DD-PBE0 on HSE06 geometries predicts that Zr-site Cr (Cr_Zr) in monoclinic ZrO2 (charge +1, spin 1/2, about C1 symmetry, nucleus: Zr with 7 O at 2.06 to 2.31 Å, 3.33 Å from the atom with the most spin) (remark: not checked against measurements) has a quadrupole coupling eQVzz/h of ⁹¹Zr of -32.9 MHz. DD-PBE0 on HSE06 geometries predicts that Ti on Hf's site next to interstitial H in HfZrO4 in Pc (polar orthorhombic phase, Hf and Zr in alternate (001) planes, charge -2, spin 1/2, about C1 symmetry, nucleus: Zr with 7 O at 2.05 to 2.25 Å, 3.42 Å from the atom with the most spin) (remark: not checked against measurements) has a quadrupole coupling eQVzz/h of ⁹¹Zr of -20.9 MHz.